With r2SCAN+rVV10, we obtain for Ba-doped, O-deficient tetragonal HfO2 (P42/nmc) with Ba on 3.12% of cation sites and compensating vacancies on 1.56% of O sites (in-plane lattice fixed to the polar phase's (111) plane at 0% biaxial strain, most stable orientation of this phase, one Hf31BaO63 special quasirandom structure) (remark: the tetragonal cell is distorted, and is tetragonal only on average) a mean Bader charge on Ba atoms of 1.54 e, a mean Bader charge on Hf atoms of 2.73 e and a mean Bader charge on O atoms of -1.37 e.